At the DFT (r2SCAN) level, SrMgPt (space group Pnma) (r2SCAN structure, axes b < a < c) shows a resistivity–mean free path product for transport along a, constant-λ approximation of 25.4 ×10⁻¹⁶ Ω m², a resistivity–mean free path product for transport along b, constant-λ approximation of 19.1 ×10⁻¹⁶ Ω m², a product of bulk resistivity and electron mean free path for current along c, with constant mean free path of 25.8 ×10⁻¹⁶ Ω m² and a ρλ (constant λ, from direction-averaged σ) of 23.0 ×10⁻¹⁶ Ω m². According to DFT-PBEsol, PbIn$_4$Sr$_3$ (space group Cmcm, orthorhombic) (r2SCAN structure, axes a < b < c) has a resistivity–mean free path product for transport along a, constant-λ approximation of 44.6 ×10⁻¹⁶ Ω m², a resistivity–mean free path product for transport along b, constant-λ approximation of 69.8 ×10⁻¹⁶ Ω m², a product of bulk resistivity and electron mean free path for current along c, with constant mean free path of 81.3 ×10⁻¹⁶ Ω m² and a ρλ (constant λ, from direction-averaged σ) of 61.2 ×10⁻¹⁶ Ω m². According to LAK, CuMg$_2$ (space group Fddd, orthorhombic) (with a the shortest axis and c the longest) (remark: not checked against measurements) has a resistivity–mean free path product for transport along a, constant-λ approximation of 12.2 ×10⁻¹⁶ Ω m², a resistivity–mean free path product for transport along b, constant-λ approximation of 14.3 ×10⁻¹⁶ Ω m², a product of bulk resistivity and electron mean free path for current along c, with constant mean free path of 17.6 ×10⁻¹⁶ Ω m² and an orientation-averaged ρ₀λ figure of merit in the constant-mean-free-path approximation of 14.4 ×10⁻¹⁶ Ω m². According to LAK, Sn$_2$PdCa (space group Cmcm, orthorhombic) (r2SCAN structure, axes a < c < b) has a resistivity–mean free path product for transport along a, constant-λ approximation of 20.7 ×10⁻¹⁶ Ω m², a resistivity–mean free path product for transport along b, constant-λ approximation of 19.5 ×10⁻¹⁶ Ω m², a product of bulk resistivity and electron mean free path for current along c, with constant mean free path of 15.6 ×10⁻¹⁶ Ω m² and a ρλ (constant λ, from direction-averaged σ) of 18.3 ×10⁻¹⁶ Ω m².